Computed values

Hf1 N4 Nb2 Ta1 (space group P3m1) (P3m1 order with 20% unlike pairs) was studied in PBE, where its mass density equals 11.38 g/cm³ and its average distance from each atom to its closest neighbor equals 2.215 Å.

Ga2 Pt2 Y1 (space group I4/mmm) was studied in PBE, where its mass density equals 11.16 g/cm³, its average distance from each atom to its closest neighbor equals 2.634 Å, its unit-cell parameter a equals 4.137 Å, its c-axis lattice parameter equals 10.75 Å and its ⟨d⟩ from the Ga site to its 5 NNs equals 2.516 Å.

Ag2 Ga1 In1 O4 (space group C2/m) was studied in r²SCAN, where its mass density equals 7.230 g/cm³, its average distance from each atom to its closest neighbor equals 2.046 Å, its unit-cell parameter a equals 12.63 Å, its unit-cell parameter b equals 3.126 Å, its c-axis lattice parameter equals 5.451 Å and its conventional-cell β equals 97.69 deg.